ordered ScSi0.5Ge0.5Te3 in R3 was studied in rVV10, where its frequency of the lowest Γ-point optical mode (negative values denote imaginary frequencies) equals 57.58 cm⁻¹.
Within SevenNet-0 (machine-learned potential), BaCaCdSb2 in Cmc2_1 is found to have a frequency of the lowest Γ-point optical mode (negative values denote imaginary frequencies) of 34.33 cm⁻¹.
Within DFT (r2SCAN), In7As4Sb3 in R3m (remark: metallic, and in good metals electrons carry most of the heat; the lattice part leaves out scattering by electrons, so may be too high) is found to have a frequency of the lowest Γ-point optical mode (negative values denote imaginary frequencies) of 22.28 cm⁻¹, an average lattice thermal conductivity at room temperature of 10.17 W/mK, a phonon thermal conductivity κ_ph in the plane normal to c at room temperature of 10.89 W/mK and a Tr(κ_L)/3 at room temperature with zero isotopic mass variance of 10.21 W/mK.
Within DFT (PBEsol), SrPbS2 in R-3m is found to have a frequency of the lowest Γ-point optical mode (negative values denote imaginary frequencies) of 60.37 cm⁻¹, an average lattice thermal conductivity at room temperature of 2.131 W/mK, a phonon thermal conductivity κ_ph in the plane normal to c at room temperature of 2.136 W/mK, a κ_L,c(300 K) of 2.120 W/mK and a Tr(κ_L)/3 at room temperature with zero isotopic mass variance of 2.135 W/mK.
Within MACE-MPA-0 (machine-learned potential), corundum V2O3 in R-3c (-2% biaxial strain in the (10-10) plane) is found to have a frequency of the lowest Γ-point optical mode (negative values denote imaginary frequencies) of 166.1 cm⁻¹.
Within MACE-MPA-0 (machine-learned potential), BaAu2Ni in R-3m is found to have a frequency of the lowest Γ-point optical mode (negative values denote imaginary frequencies) of 55.45 cm⁻¹.
TiVCo2Bi2 in P-4m2 was studied in DFT (PBEsol), where its frequency of the lowest Γ-point optical mode (negative values denote imaginary frequencies) equals 49.74 cm⁻¹.
Within DFT (PBEsol), Y2CN2O2 in P-3m1 is found to have a frequency of the lowest Γ-point optical mode (negative values denote imaginary frequencies) of 120.2 cm⁻¹, a ⟨ε_∞⟩ of 4.126, a static refractive index n(0) averaged over directions of 2.031 and an optical birefringence (extraordinary minus ordinary) of 0.315.